Crystal, System, Functional, Remark, Result
reaction Ru(EtCp)(dmpd)* + O* → Ru(CH3C(CH)CHC(CH2)CH3)(EtCp)* + OH* on Ru(0001), "dmpd: 2,4-dimethylpentadienyl", harmonic transition-state theory on optB88-vdW//rev-vdW-DF2, the same calculation in rev-vdW-DF2 missed its lab check on barriers, "log10 of the backward rate constant in s⁻¹ (300 °C, per site at unit coverages) -14.0"
elementary step Al(C2H5)2* + RuCl4* → Al(C2H5)2Cl* + RuCl3* on Al-terminated RuAl(100), -, harmonic transition-state theory on rev-vdW-DF2, this method missed its lab check on barriers; a bond is so stretched that an adsorbate may be little more than its pieces, "log10 of the backward rate constant in s⁻¹ (300 °C, per site at unit coverages) 4.2"
the reaction AlH(CH3)2F* + RhF5* → Rh(CH3)F5* + AlH(CH3)F* on Al/Rh-terminated RhAl(110), -, harmonic transition-state theory on optB88-vdW//rev-vdW-DF2, "the same calculation in rev-vdW-DF2 missed its lab check on barriers; only an estimate, as no saddle converged", "log10 of the backward rate constant in s⁻¹ (300 °C, per site at unit coverages) 11.8"
elementary step NbI5* + SiH3* → NbI4* + SiH3I* on Si-terminated NbSi2(10-12), -, harmonic transition-state theory on rev-vdW-DF2, "this method missed its lab check on barriers; the surface itself rearranges; only an estimate, as no saddle converged", "log10 of the backward rate constant in s⁻¹ (300 °C, per site at unit coverages) 4.3"
the reaction AlBrCl* → AlBr* + Cl* on Al-terminated Al3Ta(110), -, harmonic transition-state theory on optB88-vdW//rev-vdW-DF2, the same calculation in rev-vdW-DF2 missed its lab check on barriers; the surface itself rearranges, "log10 of the backward rate constant in s⁻¹ (300 °C, per site at unit coverages) 12.4"
CNH* decomposition to CN* + H* over Mo/N-terminated β-Mo2N(001), -, harmonic transition-state theory on RPBE//rev-vdW-DF2, -, "log10 of the backward rate constant in s⁻¹ (300 °C, per site at unit coverages) 3.6"
surface reaction *HBr → *Br + *H on the Mo(110) surface already carrying 3.6 bromine atoms per nm², 1.12 nm² surface supercell, harmonic transition-state theory on RPBE//rev-vdW-DF2, the saddle is mainly another motion than the bond's breaking, "log10 of the backward rate constant in s⁻¹ (300 °C, per site at unit coverages) -6.3"
reaction Cu(Cp)* + H* → Cu* + CpH* on Al-terminated θ-CuAl2(001), -, harmonic transition-state theory on RPBE//rev-vdW-DF2, "the surface itself rearranges; the saddle is only one stage's, and another may be higher; DFT didn't follow the whole path", "log10 of the backward rate constant in s⁻¹ (300 °C, per site at unit coverages) 6.0"
the reaction SiCl3F* → SiCl3* + F* on Si-terminated CoSi2(111), -, harmonic transition-state theory on RPBE//rev-vdW-DF2, -, "log10 of the backward rate constant in s⁻¹ (300 °C, per site at unit coverages) -2.0; log10 of the reaction probability per collision from the gas (300 °C) -19.2"
CH3O(a) → CH3(a) + O(a) on the Si-terminated (10-12) face of TaSi2, -, harmonic transition-state theory on optB88-vdW//rev-vdW-DF2, the same calculation in rev-vdW-DF2 missed its lab check on barriers; the surface itself rearranges; a structure isn't fully relaxed, "log10 of the backward rate constant in s⁻¹ (300 °C, per site at unit coverages) -7.6"
Co(CO)3* dissociation into Co(CO)2* and CO* on Co(0001), -, harmonic transition-state theory on optB88-vdW//rev-vdW-DF2, the same calculation in rev-vdW-DF2 missed its lab check on barriers; the program warned about an electronic state, "log10 of the backward rate constant in s⁻¹ (300 °C, per site at unit coverages) 9.6"
surface reaction Si2H6(ads) + I(ads) → SiH3SiH2(ads) + HI(ads) on Si-terminated hexagonal MoSi2(10-11), -, harmonic transition-state theory on RPBE//rev-vdW-DF2, a bond is so stretched that an adsorbate may be little more than its pieces; the surface itself rearranges, "log10 of the backward rate constant in s⁻¹ (300 °C, per site at unit coverages) 5.7"
"transfer of the cyclo[C(CH2)CHCHCHCH] ligand from Rh(cyclo[C(CH2)CHCHCHCH])(chd)* to the Rh(211) surface, leaving Rh(chd)*", "chd: 1,3-cyclohexadiene", harmonic transition-state theory on r²SCAN+rVV10//rev-vdW-DF2, "the same calculation in rev-vdW-DF2 missed its lab check on barriers; no saddle, as the path falls straight to the products; the slab's lower magnetic state isn't used", "log10 of the backward rate constant in s⁻¹ (300 °C, per site at unit coverages) 4.6"
reaction CHC* → CH* + C* on Al/Sc-terminated Al3Sc(111) precovered with 13.8 N per nm², 1.16 nm² surface supercell, harmonic transition-state theory on RPBE//rev-vdW-DF2, "the surface itself rearranges; the layer rearranges into a higher form than its reference, and a lower one may exist; an adsorbed state may be short-lived; an adsorbed atom has sunk below the surface; the layer has a lower arrangement that the search missed; the barrier may be too high, as the path starts above the reactants' lowest state; counts from the reactant's rearranged layer; the top may be too high, as its layer is in a higher form than the reactant's; the layer is metastable", "log10 of the backward rate constant in s⁻¹ (300 °C, per site at unit coverages) -8.7"
reaction Ti(CH3)Cp2* → Ti(CH3)(Cp)* + (Cp)* on Si-terminated C54-TiSi2(111), -, harmonic transition-state theory on optB88-vdW//rev-vdW-DF2, the same calculation in rev-vdW-DF2 missed its lab check on barriers; the surface itself rearranges; a much lower path may exist; DFT didn't follow the whole path, "log10 of the backward rate constant in s⁻¹ (300 °C, per site at unit coverages) 2.9"
the reaction CNH2* → CNH* + H* on Si-terminated PtSi(011) (axes b < a < c), -, harmonic transition-state theory on rev-vdW-DF2, this method missed its lab check on barriers, "log10 of the backward rate constant in s⁻¹ (300 °C, per site at unit coverages) 4.1"
SiFI(ads) → SiF(ads) + I(ads) on Ni-terminated δ-Ni2Si(100) (axes b < a < c), -, harmonic transition-state theory on RPBE//rev-vdW-DF2, the saddle is mainly another motion than the bond's breaking, "log10 of the backward rate constant in s⁻¹ (300 °C, per site at unit coverages) 6.5"
the reaction SiICH2CHCH2* → CH2CHCH2* + SiI* on Si-terminated IrSi(011) (axes b < a < c), -, harmonic transition-state theory on r²SCAN+rVV10//rev-vdW-DF2, the same calculation in rev-vdW-DF2 missed its lab check on barriers; an adsorbate has partly split, "log10 of the backward rate constant in s⁻¹ (300 °C, per site at unit coverages) 5.4"
"O atom transfer from adsorbed WO2Cl2 to the Si-terminated (112) surface of tetragonal WSi2, leaving WOCl2*", -, harmonic transition-state theory on rev-vdW-DF2, this method missed its lab check on barriers; the surface itself rearranges; an earlier saddle may be higher; it probably has a faster way to split, "log10 of the backward rate constant in s⁻¹ (300 °C, per site at unit coverages) 5.0"
*N2H4 + *I → *NH2NH + *HI on the mixed N/Ti-terminated TiN(100) surface, -, harmonic transition-state theory on rev-vdW-DF2, this method missed its lab check on barriers, "log10 of the backward rate constant in s⁻¹ (300 °C, per site at unit coverages) 13.0"
conversion of adsorbed CH3OH and adsorbed oxygen into adsorbed CH3O and adsorbed OH on W(110), -, harmonic transition-state theory on r²SCAN+rVV10//rev-vdW-DF2, the same calculation in rev-vdW-DF2 missed its lab check on barriers, "log10 of the backward rate constant in s⁻¹ (300 °C, per site at unit coverages) 8.9"
the reaction C2H6* → C2H5* + H* on Cu(111), -, harmonic transition-state theory on RPBE//rev-vdW-DF2, -, "log10 of the backward rate constant in s⁻¹ (300 °C, per site at unit coverages) 8.9; log10 of the reaction probability per collision from the gas (300 °C) -18.3"
reaction Al(C2H5)2* + TiCpCl3* → Al(C2H5)2Cl* + TiCpCl2* on Al-terminated γ-TiAl(110), -, harmonic transition-state theory on rev-vdW-DF2, "this method missed its lab check on barriers; the program warned about an electronic state; only an estimate, as no saddle converged; a reactant or product has no intact minimum", "log10 of the backward rate constant in s⁻¹ (300 °C, per site at unit coverages) -0.6"
Si2* → 2 Si* on Ir(111), -, harmonic transition-state theory on optB88-vdW//rev-vdW-DF2, the same calculation in rev-vdW-DF2 missed its lab check on barriers; an earlier saddle may be higher; a reactant or product has no intact minimum, "log10 of the backward rate constant in s⁻¹ (300 °C, per site at unit coverages) 10.0"